Simulation summary

| crystal | space group | system | theory | result |
|---|---|---|---|---|
| LaAgZn2 | Fm-3m | neutral La vacancy, 32-atom cell | HSEsol | DOS within ~0.4 eV of EF 0.488 states/eV per atom |
| Mn₂AlSi | P4/mmm, #123 | - | HSE | DOS within ~0.4 eV of EF 0.432 states/eV per atom; spin polarisation near the Fermi level -47.07 %; largest local spin magnetic moment μ_spin 3.020 Bohr magnetons |
| Hf12ZrAl3 | P4/mmm | neutral Hf vacancy (site 4 of 5), 32-atom cell | r²SCAN | DOS within ~0.4 eV of EF 0.964 states/eV per atom |
| Hf₃Cu₂Al₇ | C2/m, #12 | Pd-for-Cu substitution, 1 in 6 | HSE12s | DOS within ~0.4 eV of EF 0.275 states/eV per atom |
| Y₂Ni₃TiGe₄ | C222, #21 | Ga-for-Ge substitution (site 1 of 3), 1 in 12 | GGA-PBEsol | DOS within ~0.4 eV of EF 0.519 states/eV per atom |
| Y₄Au₃Zn | Pmm2, #25 | - | GGA-PBEsol | DOS within ~0.4 eV of EF 0.834 states/eV per atom |
| Nb₄GeC₂Sb | P6̄m2, #187 | neutral Nb vacancy (site 1 of 2), 32-atom cell | r²SCAN | DOS within ~0.4 eV of EF 0.421 states/eV per atom |
| Mg₂YPt₉ | P4/mmm, #123 | Cd-for-Mg substitution, 1 in 4 | GGA-PBEsol | DOS within ~0.4 eV of EF 0.769 states/eV per atom |